Simulation summary

r2SCAN on PBEsol geometries predicts that a random distribution of interstitial oxygen in titanium disilicide (Cmcm) (3.0 per 100 lattice sites, begun on the site that a later DFT search found) has an approx. Ti share of PDOS(EF) of 83 %, an approx. Si share of PDOS(EF) of 16 % and an approx. O share of PDOS(EF) of 1 %. r2SCAN on PBEsol geometries predicts that antisite disorder in Ni2Al3 (P-3m1) (long-range order parameter 0.50, where 1 is ordered and 0 random) (remark: the lattice partly rebuilt itself on relaxing; not fully relaxed) has an approx. Al share of PDOS(EF) of 14 % and an approx. Ni share of PDOS(EF) of 86 %. r2SCAN on PBEsol geometries gives antisite mixing between the sublattices of Al-Y compound Al₃Y (P6₃/mmc) (S_LRO = 0.75, versus 1 for the ordered crystal and 0 for random site occupancy) (remark: the lattice partly rebuilt itself on relaxing) an approx. Y share of PDOS(EF) of 67 % and an approx. Al share of PDOS(EF) of 33 %. r2SCAN on PBEsol geometries predicts that Zr randomly substituted for Mo in molybdenum (Im3̄m) (6.0 defects per 100 lattice sites) has an approx. Mo share of PDOS(EF) of 96 % and an approx. Zr share of PDOS(EF) of 4 %. r2SCAN on PBEsol geometries predicts that Ge randomly substituted for Cu in copper (Fm3̄m) (2.9 defects per 100 lattice sites) has an approx. Cu share of PDOS(EF) of 97 % and an approx. Ge share of PDOS(EF) of 3 %. DFT (PBEsol) predicts that randomly placed Co atoms on Ru sites in Ru (P63/mmc) (12.0 per 100 lattice sites, begun with parallel moments) has an approx. Ru share of PDOS(EF) of 80 % and an approx. Co share of PDOS(EF) of 20 %. r2SCAN on PBEsol geometries predicts that Zn randomly substituted for Al in nickel monoaluminide (Pm3̄m) (Al-site fraction 50%, overall site fraction 25.0/100) has an approx. Ni share of PDOS(EF) of 89 %, an approx. Al share of PDOS(EF) of 3 % and an approx. Zn share of PDOS(EF) of 7 %. r2SCAN on PBEsol geometries gives Ti randomly substituted for Ir in iridium (Fm3̄m) (2.9 defects per 100 lattice sites) an approx. Ir share of PDOS(EF) of 98 % and an approx. Ti share of PDOS(EF) of 2 %.